Simulation summary

| formula | space group | method | remark | result |
|---|---|---|---|---|
| Pd3Sr2P3 | #71 | r2SCAN + spin-orbit coupling | The undoped crystal's own electrons and holes change the coefficient by 10 μV/K or more up to 10²¹ per cm³ at 300 K, up to 10²¹ at 600 K and up to 10²¹ at 900 K, and the second set's often at heavier doping and lower temperature too. Those values, of which some even have their sign reversed, hang on the overlap, and on giving electrons and holes the same relaxation time. r2SCAN can close a real gap. HSE06 gives these bands no gap | number density of carriers of each sign without doping at room temperature 3.8e+21 cm^-3; number density of carriers of each sign without doping at 600 K 3.8e+21 cm^-3; number density of carriers of each sign without doping at 900 K 3.8e+21 cm^-3 |
| ZnCdTe2 | #160 | HSE06 + spin-orbit coupling | - | number density of carriers of each sign without doping at 900 K 2.6e+15 cm^-3 |
| Sn2Se3S | #2 | r2SCAN + spin-orbit coupling | The undoped crystal's own electrons and holes change the coefficient by 10 μV/K or more up to 10¹⁸ per cm³ at 600 K and up to 10¹⁹ at 900 K, and the second set's often at heavier doping and lower temperature too. Those values, of which some even have their sign reversed, hang on the gap, and on giving electrons and holes the same relaxation time. r2SCAN usually makes a gap too narrow. HSE06 gives these bands a gap of 1.06 eV | number density of carriers of each sign without doping at 600 K 1.9e+17 cm^-3; number density of carriers of each sign without doping at 900 K 3.7e+18 cm^-3 |
| Zr2Ni2AlBi | I-42d | HSE06 + spin-orbit coupling | - | number density of carriers of each sign without doping at 600 K 2.8e+17 cm^-3; number density of carriers of each sign without doping at 900 K 5.4e+18 cm^-3 |
| AuNa2As | #63 | r2SCAN + spin-orbit coupling | The undoped crystal's own electrons and holes change the coefficient by 10 μV/K or more up to 10¹⁹ per cm³ at 600 K and up to 10¹⁹ at 900 K, and the second set's often at heavier doping and lower temperature too. Those values, of which some even have their sign reversed, hang on the gap, and on giving electrons and holes the same relaxation time. r2SCAN usually makes a gap too narrow. HSE06 gives these bands a gap of 0.69 eV | number density of carriers of each sign without doping at room temperature 3.1e+15 cm^-3; number density of carriers of each sign without doping at 600 K 7.5e+17 cm^-3; number density of carriers of each sign without doping at 900 K 6.3e+18 cm^-3 |
| BiLuO4 | #15 | r2SCAN + spin-orbit coupling | The undoped crystal's own electrons and holes change the coefficient by 10 μV/K or more up to 10¹⁹ per cm³ at 900 K, and the second set's often at heavier doping and lower temperature too. Those values, of which some even have their sign reversed, hang on the gap, and on giving electrons and holes the same relaxation time. r2SCAN usually makes a gap too narrow. HSE06 gives these bands a gap of 2.07 eV | number density of carriers of each sign without doping at 600 K 7.8e+15 cm^-3; number density of carriers of each sign without doping at 900 K 3.9e+17 cm^-3 |
| RhAgGeS4 | #74 | HSE06 + spin-orbit coupling | - | number density of carriers of each sign without doping at 900 K 1.1e+16 cm^-3 |
| Sr3SbN | #194 | r2SCAN + spin-orbit coupling | - | number density of carriers of each sign without doping at 600 K 3.4e+14 cm^-3; number density of carriers of each sign without doping at 900 K 3.7e+16 cm^-3 |
| BaTe2 | I4/mcm | HSE06 + spin-orbit coupling | - | number density of carriers of each sign without doping at 600 K 2.5e+15 cm^-3; number density of carriers of each sign without doping at 900 K 1.6e+17 cm^-3 |
| AlIn3P4 | #215 | r2SCAN + spin-orbit coupling | - | number density of carriers of each sign without doping at 900 K 1.2e+15 cm^-3 |
| Zn2CaP2 | #164 | HSE06 + spin-orbit coupling | - | number density of carriers of each sign without doping at 900 K 7.4e+15 cm^-3 |
| BiYCaSe4 | #10 | r2SCAN + spin-orbit coupling | - | number density of carriers of each sign without doping at 600 K 3.5e+14 cm^-3; number density of carriers of each sign without doping at 900 K 4.9e+16 cm^-3 |
| Ge3As2P | #12 | HSE06 + spin-orbit coupling | - | number density of carriers of each sign without doping at 600 K 4.8e+15 cm^-3; number density of carriers of each sign without doping at 900 K 2.4e+17 cm^-3 |
| InBiBa2Se5 | #36 | r2SCAN + spin-orbit coupling | - | number density of carriers of each sign without doping at 900 K 3.3e+16 cm^-3 |
| ZrCu2Te3 | #12 | r2SCAN + spin-orbit coupling | The undoped crystal's own electrons and holes change the coefficient by 10 μV/K or more up to 10¹⁹ per cm³ at 300 K, up to 10²⁰ at 600 K and up to 10²⁰ at 900 K, and the second set's often at heavier doping and lower temperature too. Those values, of which some even have their sign reversed, hang on the overlap, and on giving electrons and holes the same relaxation time. r2SCAN can close a real gap. HSE06 gives these bands a gap of 0.19 eV | number density of carriers of each sign without doping at room temperature 3.1e+19 cm^-3; number density of carriers of each sign without doping at 600 K 5.9e+19 cm^-3; number density of carriers of each sign without doping at 900 K 1e+20 cm^-3 |
| Sr3Ba3As4P2 | #189 | r2SCAN + spin-orbit coupling | The undoped crystal's own electrons and holes change the coefficient by 10 μV/K or more up to 10¹⁸ per cm³ at 600 K and up to 10¹⁹ at 900 K, and the second set's often at heavier doping and lower temperature too. Those values, of which some even have their sign reversed, hang on the gap, and on giving electrons and holes the same relaxation time. r2SCAN usually makes a gap too narrow. HSE06 gives these bands a gap of 0.87 eV | number density of carriers of each sign without doping at room temperature 3e+14 cm^-3; number density of carriers of each sign without doping at 600 K 2.2e+17 cm^-3; number density of carriers of each sign without doping at 900 K 3.1e+18 cm^-3 |